Within PBEsol ΔSCF on r2SCAN+rVV10 geometries, a surface Hf atom (bonded to 3 O and 4 F, and to N of the adsorbate; 2.2 Å below the adsorbate-free surface's top heavy atom) beside intact adsorbed benzotriazole on fluorinated monoclinic HfO2(-111), with 18.3 F per nm² (coverage 0.76 per nm²) (remark: its lab check passed, but had no case like this; the surface is metastable, as it has a lower form; a bond of the surface opens; less sure for a transition metal in a compound) is found to have a Hf 4f7/2 CLS relative to the substrate component of 0.69 eV.